Simulation summary

Formula, Case, Theory, Remark, Result
atomic Ni adlayer on Si-terminated NiSi2(111), slab cell with a surface area of 1.15 nm², rev-vdW-DF2, the surface itself rearranges, work function (18.2 per nm²) 4.77 eV; mean Bader charge per adsorbate (18.2 per nm²) -0.27 e
ZnEt2 adsorbed on bare rutile TiO2(110), "coverage 0.87 per nm², reacted: split into ZnC2H5 (on O) and C2H5 (on Ti), 1 Zn-C bond opened", rev-vdW-DF2//r2SCAN+rVV10, not checked against measurements; depends on the slab's thickness; other products may be lower, reactive adsorption energy from the gas (negative if exothermic) -1.07 eV